formula & space group & case & theory & remark & result \\
\hline
dissociation of adsorbed CH3C(CH3)OH into adsorbed CH3C(CH2)OH and H on Ru(0001) & - & - & rev-vdW-DF2 & - & transition-state C–H bond length for the bond being broken 1.54 angstrom; TS imaginary mode frequency with a frozen slab (absolute value) 936 cm⁻¹; net charge on the adsorbate at the saddle point (Bader partitioning) -0.27 e; zero-point vibrational energy correction to the forward reaction barrier -0.14 eV \\
wurtzite ZnO & P63mc & Ge on Zn's site, charge +2, no free-carrier scattering, averaged over directions & PBEsol (partly with r2SCAN force constants) + T-matrix and Boltzmann transport & the same calculation in r2SCAN missed its lab check on dopants that give free carriers; the defect's scattering is probably a little low & lattice thermal conductivity κL (300 K, 1e17 defects/cm³) 46.4 W/m·K; phononic thermal conductivity at 300 K with 1 × 10¹⁸ defects per cubic centimeter 46.2 W/m·K; κ_lat(300 K) at a defect concentration of 1×10¹⁹ cm⁻³ 45.0 W/m·K; kph (300 K, defect conc. 1e20 cm⁻³) 36.6 W/m·K; kL (300 K, defect conc. 1e21 cm⁻³) 18.2 W/m·K \\
AlN(10-10), with one OH on each top Al and one H on each top N, after replacing 4.3 OH per nm² by F & - & 0.93 nm² cell & HSE06//r2SCAN+rVV10 & the starting surface has a lower form & surface-modification-induced change in vacuum level relative to the electrostatic potential at the slab center 1.03 eV \\
amorphous Al2O3 film surface with an areal OH density of 7.2/nm² & - & reaction O-H* + GaCl3 → O-GaCl2* + HCl at a full inhibitor layer of (dimethylamino)trimethylsilane (bound by SiMe3(NMe2) + H* → SiC3H9* + C2H7N; 2.7 per nm²), less one molecule per cell,, 1.11 nm² cell & HSE06-D3(BJ)//r2SCAN+rVV10 & not checked against measurements; from a constrained structure, not a true saddle; one patch of a glass that a learned potential made; the slab has a lower form; the true top may be higher & ΔE‡ relative to the separated reactants -0.96 eV; Ea from the adsorbed state 1.31 eV; TS energy on the inhibited surface relative to that on the uninhibited surface, each at its best site 0.03 eV \\
O⁻ production by DEA to gas-phase AsOCl with AsCl as the neutral fragment & - & - & PBE0-D3(BJ)//ωB97X-D3(BJ) & not checked against measurements & Eth (thermochemical, 0 K) 3.62 eV \\
HF adsorbate on a dried a-SiO2 slab with strained, exposed Si and 1.4 free OH groups/nm² & - & coverage 0.69 per nm², intact & r2SCAN+rVV10 & one small patch, and a learned potential made the glass; the surface is metastable, as it has a lower form & net Bader charge of the adsorbate -0.04 e; adsorption-induced vacuum level shift 0.34 eV \\
O_i defect in amorphous In-Ga-Zn oxide, cation ratio In:Ga:Zn = 3:2:1 & - & at a site where it rests at charge 0 as a peroxide ion, with O bonded to Ga at 1.97 Å, Ga at 2.02 Å, Zn at 2.15 Å, and O bonded to In at 2.18 Å, Zn at 2.24 Å & DD-PBE0 & a learned potential made the glass; not checked against measurements, and a related check on crystals missed; a single hole may be bound too weakly; one site in one model & trap depth Ec − Et (0/-) 0.50 eV; trap depth Ec − Et (-/2-) 1.63 eV; trap level Et − Ev (0/-) 2.74 eV; trap level Et − Ev (-/2-) 1.61 eV \\
Nb(110) with 4.9 Cl per nm² on its terrace & - & etch step *NbCl4 + *Cl → NbCl5(g) (the Nb is an adatom, and takes Cl from the terrace), 1.23 nm² cell & RPBE//r2SCAN+rVV10 & not checked against measurements & reaction energy with the separated products as the final state 2.88 eV \\
amorphous In-Ga-O with In:Ga = 1:5 & - & In atom (neighbours O at 2.13, 2.14, 2.14, 2.14, 2.21 and 2.33 Å; nearest metal Ga at 3.14 Å; 4.87 Å from the defect) at an O vacancy (charge +1; the missing O was bonded to 1 In and 2 Ga; nearest metals Ga at 1.7 Å, In at 1.9 Å, Ga at 2.3 Å, Ga at 3.2 Å and Ga at 3.4 Å) & HSE06 on r2SCAN geometries & a learned potential made the glass; this form is never the stable one in HSE06 & s-orbital spin population in the atom's PAW sphere 0.002 electrons; p spin population ρp inside the atom's PAW sphere 0.001 electrons; nd↑ − nd↓ in the atom's PAW sphere 0.001 electrons \\
gaseous GeCpCl3⁻ & - & doublet, anion of: trichloro(cyclopentadienyl)germane & ωB97X-D3(BJ) & - & shortest Ge–C bond length (central atom to ligand) 2.025 angstrom; longest Ge–C distance from the central atom to a ligand 3.734 angstrom; shortest Ge–Cl bond length (central atom to ligand) 2.236 angstrom; longest Ge–Cl distance from the central atom to a ligand 2.402 angstrom; min ∠Cl-Ge-Cl 102 deg; largest chlorine–germanium–chlorine bond angle 149 deg \\
the gas-phase reaction AlH2(Me-amd) → AlH(CH3NC(CH2)NCH3) + H2 & - & Me-amd: N,N'-dimethylacetamidinate & rev-vdW-DF2//PBE0-D3(BJ) & the same calculation in ωB97M-V missed its lab check on main-group barriers & transition-state enthalpy relative to reactants at 298 K, one step 184.9 kJ/mol \\
amorphous InGaZnO4 (a-InGaZnO4) & - & O atom (bonded to 2 Ga and 1 Zn; 3.92 Å from the defect) at interstitial H (charge +1; as a hydroxyl; nearest metals Ga at 2.3 Å, Zn at 2.5 Å, Zn at 2.5 Å, In at 2.6 Å and Zn at 2.7 Å) & HSE06 on r2SCAN geometries & such values missed their lab check; a learned potential made the glass & ¹⁷O C_Q 6.12 MHz \\
adsorbed CH2NCH on Cu(111) & - & - & rev-vdW-DF2 & - & net Bader charge of the adsorbate -0.49 e; adsorption-induced work function change at a coverage of one adsorbate per 0.9 nm² -0.60 eV; harmonic ν_max of the adsorbate 3121 cm⁻¹ \\
single-layer MoS2 nanosheet & - & one impact of a neutral 75 eV Ar atom, incident along the normal, aimed at a point 0.1 Å from the middle of the widest gap between the top atoms, on a line that passes 1.73 Å from S at the top and 1.87 Å from S at the top, slab at 0 K, at the moment of the greatest force on the projectile & r2SCAN+rVV10 on r2SCAN geometries & not checked against measurements; one trajectory, not a mean & E_pot relative to the resting slab plus the isolated projectile 12.88 eV \\
HCl/anatase-TiO2(101) (coverage 1.7 nm⁻², clean starting surface) & - & 1.16 nm² cell & r2SCAN+rVV10 & - & slab VBM vs. vacuum -8.02 eV; LUMO level of the slab relative to vacuum -5.44 eV \\
wurtzite-structure GaN with 4.17% of its cation sites occupied by Nd & - & stress-free, one quasi-random Ga46Nd2N48 cell & r²SCAN & not checked against measurements & static k value perpendicular to the c-axis at fixed strain 10.13; static dielectric tensor component ε33 at fixed strain 11.25 \\
monoclinic HfO2 & P2_1/c & substitutional vanadium impurity at the Hf site, net spin 2 μB at charge -1 and 3 μB at charge -2 & HSE06 + one-dimensional multiphonon theory & other routes probably dominate; such values missed their lab check badly, and real capture can be far faster & direct multiphonon electron capture cross-section at 300 K, charge state -1 1.5e-18 cm²; direct multiphonon electron capture cross-section at 150 K, charge state -1 4.4e-19 cm²; direct multiphonon electron capture cross-section at 450 K, charge state -1 2.4e-18 cm²; electron capture coefficient Cn at 300 K by direct multiphonon capture, initial charge state -1 1.4e-11 cm³/s; thermal activation energy of σn near 300 K, electron capture at q = -1 0.04 eV \\
gaseous GeCl3(NEtMe) & - & name: trichloro(ethylmethylamino)germane & ωB97M-V//ωB97X-D3(BJ) & the ion is at best metastable & energy change on structural relaxation of the cation after vertical ionization -0.60 eV \\
solid Ti(C18H15As)Cl4 (C18H15As has SMILES c1ccc([As](c2ccccc2)c2ccccc2)cc1) & - & molecular crystal, space group P21/c, 4 formula units per primitive cell & rev-vdW-DF2 & - & mean r(Ti–Cl) 2.228 angstrom; mean r(Ti–As) 2.775 angstrom; intermolecular d_min(Cl···H) 2.78 angstrom; intermolecular d_min(C···H) 2.74 angstrom; intermolecular d_min(Cl···C) 3.39 angstrom; intermolecular d_min(Ti···Cl) 4.10 angstrom \\
clean Si(001)-2×1, strained by +3.0% in its plane & - & reaction Al (adatom) + Si (top layer) → Al (top layer) + Si (adatom) (an adatom's exchange into the top layer), 2.51 nm² cell & r2SCAN+rVV10 & a bare dimer is flat rather than buckled in some state; its electronic state is in doubt; on this stretched face a flat dimer may be lower & zero-point correction to the activation barrier -0.02 eV; ZPE correction to the reaction energy 0.01 eV \\
diffusion of the interstitial C along the coincidence interface of Al3Sc(111) with Ti-terminated TiN(111) & - & matched at 1:4 surface cells, rotated by 0°, TiN strained by -3.4% and -3.4% & r²SCAN & this method missed its lab check; an idealized interface & migration barrier Em, [10-1] direction 1.67 eV; migration barrier Em, [-12-1] direction 1.67 eV; lowest-direction migration energy relative to bulk -0.31 eV; migration barrier in the easiest direction minus the bulk's, plus the segregation energy -0.99 eV \\
beta-Ga2O3 & C2/m & Zn on Ga's site, charge 0, spin 1/2, on the Ga site with 4 O at a mean 1.84 Å, about Cs symmetry, nucleus: Ga with 6 O at 1.88 to 2.10 Å, 4.35 Å from the atom with the most spin, mean of 2 alike & PBEsol on HSE06 geometries & - & net spin within the atom's Voronoi cell 0.000 electrons \\
bare Ru(0001) versus amorphous Si2N2O with 1.7 NH2, 3.4 OH and 3.4 NH per nm² & - & initial uptake of tricarbonyl(trimethylenemethane)ruthenium after the inhibitor (dimethylamino)trimethylsilane (100 Pa; a layer with a one-molecule gap in each cell wherever it stays), precursor at 10 Pa & transition-state theory on optB88-vdW//r2SCAN+rVV10 (no better than guessing on published processes) & r2SCAN+rVV10 missed its lab check on sticking probabilities; first steps on ideal surfaces, not a film's selectivity; one patch of a glass that a learned potential made; the slab has a lower form; this approach missed its lab check on selectivity; uptake on Ru(0001) may be too high; uptake on Si2N2O may be too low & decadic logarithm of the uptake rate ratio r(Ru(0001))/r(Si2N2O) at 150 °C 17.0; decadic logarithm of the uptake rate ratio r(Ru(0001))/r(Si2N2O) at 250 °C 14.5; decadic logarithm of the uptake rate ratio r(Ru(0001))/r(Si2N2O) at 350 °C 12.8 \\
wurtzite-structure Al0.67Sc0.33N with 8.33% of its cation sites occupied by Ga & - & (0001) film at -1% biaxial strain, one quasi-random Al28Sc16Ga4N48 cell, uniform polarization reversal through the layered hexagonal structure & r2SCAN+rVV10 & - & transition-state volume per cation 20.72 Å^3; c/a ratio at the transition state 1.416; calculated electronic band gap (at the transition state) 1.9 eV \\
GaMe3 adsorbed on Si(100)-(2×1), with one OH and one H on each dimer, and every OH on the same side of the row & - & coverage 0.85 per nm², intact & ωB97M-V//r2SCAN+rVV10 & not checked against measurements & adsorption energy, defined as E(adsorbate/surface) − E(surface) − E(free adsorbate) -0.93 eV \\
SiH3F adsorbed at the Ni-terminated (100) face of δ-Ni2Si, with axes b < a < c & - & - & detailed balance with unit sticking on optB88-vdW//rev-vdW-DF2 & the same calculation in rev-vdW-DF2 missed its lab check on binding energies & desorption rate constant at 200 °C, log10(k/s⁻¹) -0.8; desorption rate constant at 300 °C, log10(k/s⁻¹) 2.1; desorption rate constant at 400 °C, log10(k/s⁻¹) 4.2 \\
reaction Rh(cod)(Cp)* + O* → Rh(cyclo[CCH2CH2CHCHCH2CH2CH])(Cp)* + OH* on Rh(211) & - & cod: 1,5-cyclooctadiene & rev-vdW-DF2 & this method missed its lab check & ΔE‡ from the separately adsorbed reactants 0.64 eV \\
amorphous In-Zn oxide (In:Zn = 1:3) & - & O atom (of a hydroxyl; neighbours Zn at 2.00 Å (which has 4 O), Zn at 2.17 Å (4 O), In at 2.33 Å (4 O); H at 0.977 Å; 0.98 Å from the defect) at interstitial H (charge -1; as a hydroxyl; nearest metals Zn at 2.4 Å, Zn at 2.5 Å, Zn at 2.6 Å, Zn at 2.6 Å and Zn at 2.7 Å) & LAK ΔSCF on r2SCAN geometries & a learned potential made the glass; it may ionize in a larger cell; metals trap two of the electrons, and in HSE06 such forms are almost never as stable as charge +1; without the cell's charged background, about 0.2 eV higher per unit of positive charge & O 1s core-level shift (CLS) from the mean O binding energy in the pristine film 0.95 eV \\
CH2C(C)O adsorbed on Mo(110) & - & - & rev-vdW-DF2 & - & net Bader charge of the adsorbate -1.63 e; adsorption-induced work function change at a coverage of one adsorbate per 1.12 nm² -0.10 eV; harmonic ν_max of the adsorbate 3097 cm⁻¹ \\
methyl-terminated OSG (SiCOH) with Me/Si = 1.0 (Si22C22O33H66 cell) & - & reaction Si-CH3 + HCl → Si-Cl + CH4 of one molecule with one Si-CH3 bond, at one 1.84 Å bond picked as typical, with the attacked Si bonded to 3 O and 1 C, and the leaving C to 3 H and 1 Si at angles of 109°, 112° and 112° to the bond & rev-vdW-DF2 on r2SCAN+rVV10 geometries & the same calculation in r2SCAN+rVV10 missed its lab check on reaction energies; the glass is a bond-switching model & ΔEr (free gas + empty glass → reacted glass + free gaseous byproduct, < 0 if favorable) -1.02 eV \\
wurtzite-structure AlN with 16.7% of its cation sites occupied by Lu & - & (0001) film at -2% biaxial strain, one quasi-random Al40Lu8N48 cell & r2SCAN+rVV10 & - & effective coordination number around Al 4.0; average bond length of Al 1.887 angstrom; effective coordination number around Lu 4.0; average bond length of Lu 2.131 angstrom; effective coordination number around N 3.8; average bond length of N 1.905 angstrom \\
In(H3SiO4)2(H2O)4⁺ (aq) & - & octahedral, singlet, ligand bound by 2 O, protonated at O ×6; ligand, in any protonation state: silicate & B3LYP-D4/C-PCM with no outer waters & - & internuclear distance between the most positively charged H and the O bonded to it 0.973 angstrom; zero point energy EZP 512.2 kJ/mol; coordination number of the In center 6 \\